First-principles data

r²SCAN ΔSCF on r²SCAN+rVV10 geometries run on hydroxyl-covered (0001) face of alpha-Al₂O₃ bearing 15.3 bridged OH groups per square nanometre, C atom (bonded to 3 H and C; one of 2 alike) of intact adsorbed Mg(EtCp)2, coverage 0.73 per nm² (remark: not checked against measurements; partly dissociated, with a bond stretched by over 18%) finished: core-level C 1s binding-energy shift (relative to C bonded to 3 H and C in gaseous Mg(EtCp)2, a mean over 2 such atoms) = -2.15 eV, initial-state part of the C 1s shift (relative to C bonded to 3 H and C in gaseous Mg(EtCp)2, a mean over 2 such atoms) = -1.33 eV, final-state (screening) part of the C 1s shift (relative to C bonded to 3 H and C in gaseous Mg(EtCp)2, a mean over 2 such atoms) = -0.82 eV
RPBE run on a single Co adatom on Ta(110) with Co in a quarter of its top layer (remark: not checked against measurements; it's partly embedded in the top layer; functionals disagree on its spin; the slab's magnetism may be an artefact; the added element's arrangement is assumed) finished: hopping diffusion barrier E_hop along the lowest-barrier direction = 1.019 eV, exchange diffusion barrier with a surface atom = 0.024 eV
DD-PBE0 on HSE06 geometries run on quartz (SiO₂) (space group P3₂21), Na interstitial next to N substituting for O, charge +1, spin 1/2, about C1 symmetry, nucleus: O with 2 Si at 1.60 to 1.61 Å, 2.69 Å from the atom with the most spin finished: ¹⁷O isotropic hyperfine coupling constant = -3.25 MHz, ¹⁷O anisotropic HFCC A_aniso (A∥ = A_iso + 2A_aniso) = -3.17 MHz, ¹⁷O CQ = -5.45 MHz, spin density integrated over the atom's Voronoi cell = 0.015 electrons
ωB97M-V//ωB97X-D3(BJ) run on the product complex of the gas-phase silylation Rh(Me-amd)(CO)2 + Si2H6 → Rh(SiH3)(CO)2 + SiH3N(C(CH3)(NCH3))(CH3), singlet; Me-amd: N,N'-dimethylacetamidinate (remark: not checked against measurements) finished: enthalpy at 298 K with respect to the infinitely separated reactants = -100.8 kJ mol⁻¹
PBEsol on HSE06 geometries run on monoclinic HfO₂ (space group P2₁/c), Sn substituting for Hf next to S substituting for O, charge +1, spin 1/2, on the O site with 3 Hf at a mean 2.08 Å, about C1 symmetry, nucleus: S with 1 Sn at 2.33 Å, 2 O at 2.37 to 2.61 Å and 3 Hf at 2.48 to 2.88 Å, part of the defect and with the most spin (remark: this charge is never the stable one) finished: quadrupole coupling constant (QCC) eQV_zz/h for sulfur-33 = -24.3 MHz, spin density integrated over the atom's Voronoi cell = 0.438 electrons
r2SCAN meta-GGA run on Ni₅Al₃ (space group Cmmm), O at a vacancy of Ni near Ni on Al's site, replacing one 2b Al atom, with the a axis shorter than b (remark: probably only metastable against splitting into two defects; another form has nearly the same energy; it's magnetic in only some functionals) finished: off-site displacement of O relative to the nearest Ni site of the defect-free lattice = 1.14 Å
LAK on r²SCAN geometries run on a-In-Ga-O (cation ratio In:Ga = 3:1), O atom (bonded to 4 In; 2.91 Å from the defect) at an O vacancy (charge 0; the missing O was bonded to 3 In and 1 Ga; nearest metals In at 1.5 Å, In at 2.4 Å, Ga at 2.5 Å, In at 2.6 Å and In at 2.8 Å) (remark: such values missed their lab check; a learned potential made the glass; it may ionize in a larger cell; includes a lasting rearrangement of the glass) finished: nuclear quadrupole coupling constant C_Q of ¹⁷O = -3.60 MHz
HSE06-D3(BJ) on r²SCAN+rVV10 geometries run on ZrSSe (Se-Zr-S from the bottom) on ZrSe₂ bilayer with both layers on AbC sites, sites lettered from the bottom, anions in capitals, strained to a common lattice (remark: not checked against measurements) finished: ΔV (top vacuum − bottom vacuum) = 77.2 mV
LAK ΔSCF on r²SCAN geometries run on amorphous In-Ga-Zn oxide (In:Ga:Zn = 1:3:6), O atom (of a hydroxyl; neighbours Zn at 1.90 Å (which has 4 O), Zn at 2.21 Å (5 O), In at 2.30 Å (6 O); H at 0.997 Å; 1.0 Å from the defect) at interstitial H (charge -1; as a hydroxyl; nearest metals Zn at 2.3 Å, Zn at 2.4 Å, Ga at 2.6 Å, Zn at 2.6 Å and In at 3.0 Å) (remark: a learned potential made the glass; metals trap two of the electrons, and in HSE06 such forms are almost never as stable as charge +1; includes a lasting rearrangement of the glass; without the cell's charged background, about 0.2 eV higher per unit of positive charge) finished: O 1s binding energy relative to the average for oxygen in the defect-free film = 0.25 eV
optB88-vdW//rev-vdW-DF2 run on formation of Al(CH₃)₂* and CH₃* from Al(CH₃)₃* on the Al/Ni-terminated (110) facet of NiAl already carrying 22.4 Ni adatoms per nm², 0.94 nm² cell (remark: the same calculation in rev-vdW-DF2 missed its lab check on clean surfaces' barriers; an adsorbed state may be short-lived; the surface itself rearranges; the program warned about an electronic state; the layer rearranges into a lower form than its reference) finished: reverse activation energy relative to the separately adsorbed products = 0.42 eV
rev-vdW-DF2//r²SCAN+rVV10 run on F-covered Ag(111) at a coverage of 10.4 F atoms/nm², starting from the clean surface, reaction 1/2 F2(g) → F(surface), 0.86 nm² cell (remark: r2SCAN+rVV10 missed its lab check; a rebuilt layer, which a real surface needn't reach) finished: coverage-averaged reaction energy, 0 → this coverage = -2.27 eV, mean energy change of the reaction on going from 7.0 nm⁻² to this coverage = -2.03 eV
DFT (PBEsol) run on Y adatom on Rh(110) finished: shortest adatom–Rh bond length at the saddle point of the hop with the lowest activation energy = 2.50 Å, elevation above the unadsorbed surface's outermost atom at the activated state of the easiest hop = 1.50 Å, Bader charge in the transition state (TS) of the easiest hop = 1.42 e, abs(ms) of the adatom from Hirshfeld partitioning, saddle point of the lowest-barrier hop = 0.00 Bohr magnetons
HSE06 ΔSCF on r²SCAN geometries run on tetragonal SrTiO₃ (space group I4/mcm), vacant O site next to Al substituting for Ti, charge +1, on the O site with 2 Ti at 1.96 Å and 4 Sr at 2.76 Å, atom: O with 1 Al at 1.78 Å, 1 Ti at 1.93 Å and 4 Sr at 2.75 to 2.80 Å, 1.8 Å from the defect (remark: such values missed their lab check) finished: O 1s core-level shift relative to the same site in the perfect crystal = 0.36 eV, O 1s core-level binding energy shift relative to the average over O sites in the perfect crystal = 0.37 eV
HSE06 on r²SCAN+rVV10 geometries run on Zn₀.₆₇Mg₀.₃₃O in the wurtzite structure with 4.17% of its O atoms removed without charge compensation, stress-free, one quasi-random Zn32Mg16O46 cell, lowest unconstrained path found for polarization reversal in 48 formula units (remark: not checked against measurements; the saddle is unconfirmed) finished: energy barrier to polarisation reversal, ΔEb = 75.5 meV per formula unit
r²SCAN on r²SCAN+rVV10 geometries run on clean β-Ga₂O₃(010) slab, surface O atom (bonded to 2 Ga, and to Al of the adsorbate; level with the adsorbate-free surface's top heavy atom) beside reacted AlEt3 (split into C4H10Al (on Ga and O) and C2H5 (on Ga)), coverage 0.73 per nm² (remark: the surface is metastable, as it has a lower form; other products may be lower) finished: Bader charge on O in the ground state = -1.44 e, final-state Bader charge of O, including the core-hole charge = -0.86 e
r²SCAN+rVV10 run on free-standing (101) slab of tetragonal (P42/nmc) Hf₀.₅Zr₀.₅O₂ with 5 cation layers, indexed on a 3.6 × 3.6 × 5.2 Å cell, Hf and Zr in alternate planes, with 2 × (O replaced by NH) on each face per 45 Å² cell (remark: not checked against measurements; the bare film is only metastable) finished: surface functionalization energy per O replaced by NH (from the bare film, reactant NH₃, byproduct H₂O, negative if downhill) = 0.991 eV
optB88-vdW on rev-vdW-DF2 geometries run on clean Pt(111) single-crystal surface, ordered monolayer of the carboxylic acid C19H38O2 (R-COOH → RCOO* + ½ H2, R = octadecyl), 3.75 molecules per nm², 1 per cell (remark: not checked against measurements) finished: grafting energy per molecule from the vapour onto the ungrafted surface (favourable when negative) = -2.32 eV
r2SCAN meta-GGA run on Mg diffusion along the coincidence interface of Rh(111) with N-terminated TiN(111), matched at 16:13 surface cells, rotated by 13.9°, TiN strained by -0.4% and -0.4% (remark: this method missed its lab check; an idealized interface) finished: segregation energy relative to the most stable site in bulk Rh (negative = favourable) = -1.13 eV
r²SCAN+rVV10 run on bare In0.5Ga0.5As(110), C atom (bonded to 2 C and N) of intact adsorbed aniline, coverage 0.69 per nm² (remark: the alloy is an ordered stand-in) finished: smallest bond length d(C–C) = 1.39 Å, longest C-C bond distance = 1.40 Å, bond length d(C-N) = 1.43 Å, height above the topmost non-hydrogen atom of the adsorbate-free surface = 1.9 Å
DD-r²SCAN + one-dimensional multiphonon theory with HSE06 coupling run on rutile TiO2 (space group P42/mnm), Cr on Ti's site, net spin 2 μB at charge 0 and 3 μB at charge -1 (remark: depends on the cell's size; the host also self-traps holes; from an extrapolated curve; near or past the s-wave limit, so it only shows fast capture; such values missed their lab check badly, and real capture can be far faster) finished: hole-capture cross section of the -1 charge state at 300 K, direct multiphonon process = 3.4e-14 cm²
HSE06 hybrid DFT run on an O vacancy with added N near the interface of amorphous Al2O3 on amorphous InGaZnO4, 1.5 Å into the amorphous InGaZnO4 from interface 1 (remark: one site in one model; a nearby site is lower; a lower state of another sort isn't counted; a lower structure may be missing; the passivant doesn't stay bonded at the defect; includes a wider rearrangement of the stack; its depth differs with its charge; not checked against measurements) finished: E_reaction (passivation, N₂ reservoir) at EF = E_midgap of amorphous InGaZnO₄, negative for exothermic = 0.64 eV, ΔE_pass for NH₃ → passivated defect + 3/2 H₂, EF at midgap of a-InGaZnO₄ (negative = exothermic) = 1.76 eV
DFT (PBEsol) run on otherwise clean Si(111)-2×2 with adatoms, band of the Si-H stretch of SiH bonded to four Si (one mode per cell) at the reacting site before the step H* + H* → H2(g) (at an adatom and the nearest rest atom (Si-H and Ge-H)), 1.5 nm² cell finished: ⟨d⟩ of the stretching bonds = 1.513 Å
transition-state theory on r²SCAN+rVV10 run on adsorbate-free monoclinic ZrO₂(001), etch step CH3F(g) → CH3 (on 1 O) + F (on 2 Zr) (CH3F breaking its C-F bond), 1.07 nm² cell (remark: not checked against measurements; the surface is metastable, as it has a lower form) finished: log10 reaction rate (s⁻¹ per free site, from gas, 1 Torr, 250 °C) = -2.0, log10 reaction rate (s⁻¹ per free site, from gas, 1 Torr, 600 °C) = -0.2, log base 10 of the per-second reaction rate constant of the adsorbed species at 25 °C = -8.4, log base 10 of the per-second reaction rate constant of the adsorbed species at 250 °C = 0.5, log base 10 of the per-second reaction rate constant of the adsorbed species at 600 °C = 5.3
r2SCAN meta-GGA run on WC (space group P-6m2), Y substituting for W, rich limits set by the pure elements or spontaneous vacancies, ignoring other compounds (remark: not checked against measurements; may not be converged with the cell's size) finished: Y impurity formation energy in the W-rich limit, referenced to bulk Y = 4.08 eV, Y impurity formation energy in the C-rich limit, referenced to bulk Y = 3.62 eV
ωB97X-D3(BJ) run on gas-phase protolysis Nb(N(CH3)2)5 + CH3CH(CH3)OH → Nb(CH3CH(CH3)O)(N(CH3)2)4 + HN(CH3)2 finished: reaction entropy ΔSr (298 K, 1 bar) = 5.6 J/(mol K), vibrational zero-point term in ΔrH = 1.0 kJ mol⁻¹
r2SCAN meta-GGA run on InP, vacant P site next to As substituting for P, in the lowest form on its migration path (remark: a rival form or path lies close; this method missed its lab check) finished: minimum eigenvalue of the elastic dipole tensor P(q = -1), electron chemical potential at the VBM (positive for a defect that expands the host) = -12.4 eV, median eigenvalue of Pij for q = -1 and EF = Ev (positive = lattice expansion) = -12.4 eV, largest principal value of the elastic dipole tensor in charge state -1 with the Fermi level at the VBM (positive for lattice expansion) = -1.2 eV
r2SCAN meta-GGA run on a-Ga-Zn-O (cation ratio Ga:Zn = 2:1), Zn atom (bonded to 4 O; 1.69 Å from the defect) at an O vacancy (charge +2; the missing O was bonded to 2 Ga and 1 Zn; nearest metals Zn at 1.7 Å, Ga at 2.2 Å, Ga at 2.6 Å, Ga at 3.1 Å and Zn at 3.1 Å) (remark: such values missed their lab check; a learned potential made the glass; includes a lasting rearrangement of the glass) finished: ⁶⁷Zn quadrupole coupling C_Q (eQV_zz/h) = -14.2 MHz, quadrupole asymmetry parameter η = 0.77
r²SCAN+rVV10 run on one Y atom on free-standing monolayer 1H-MoSe2 with a vacancy of one Mo and all its six Se neighbours, where it lands, in a periodic sheet of 74 atoms finished: absolute HOMO level on the vacuum scale, atom side = -5.45 eV, E_LUMO vs. vacuum level on the side with the atom = -5.12 eV
RPBE//rev-vdW-DF2 run on net process consuming one RuF₅(g) and 5/6 Al(CH₃)₃(g) and releasing 5/6 AlF₃(g) and 5/2 CH₃F(g) per atom of solid Ru deposited (remark: this method missed its lab check, putting depositions too far uphill) finished: ΔE_elec of reaction = -5.82 eV, free energy change of the reaction at 200 °C, 1 bar of each gas = -6.38 eV, free energy change of the reaction at 300 °C, 1 bar of each gas = -6.52 eV, free energy change of the reaction at 400 °C, 1 bar of each gas = -6.64 eV
HSE06 hybrid DFT run on 4H-SiC (space group P63mc), Al on Si's site next to F on C's site, 4H polytype, charge +1, spin 1/2, on the hexagonal site of Si and the quasi-cubic site of C, about Cs symmetry, nucleus: Si with 4 C at 1.87 to 1.89 Å, 3.08 Å from the atom with the most spin (remark: this charge is never the stable one) finished: spin density integrated over the atom's Voronoi cell = 0.010 electrons, local s-channel spin population (PAW-sphere projection) = 0.003 electrons, p-orbital spin population in the atom's PAW sphere = 0.001 electrons, d-orbital spin population in the atom's PAW sphere = 0.001 electrons
HSE06 hybrid DFT run on Si-site B complexed with H in the vicinity of the Si(001)–SiO₂ interface, 7.8 Å into the Si from interface 1 (remark: one site in one model; the passivant doesn't stay bonded at the defect) finished: total spin magnetic moment (q = -2) = 0.00 Bohr magnetons
r2SCAN meta-GGA run on amorphous Ga-Zn oxide (Ga:Zn = 5:1), O atom (bonded to 3 Ga; 1.56 Å from the defect) at an O vacancy holding two H (charge +2; as one H on metal and a hydroxyl; the missing O was bonded to 3 Ga; nearest metals Ga at 1.8 Å, Ga at 1.8 Å, Ga at 2.5 Å, Ga at 3.3 Å and Ga at 3.4 Å) (remark: not checked against measurements; a learned potential made the glass; without the cell's charged background, about 0.2 eV higher per unit of positive charge; with the core hole its sign may differ) finished: O 1s binding energy shift in the initial-state approximation, relative to the O mean in the pristine film = 0.52 eV, O 1s BE shift (initial state only, same atom, defective minus pristine) = 0.61 eV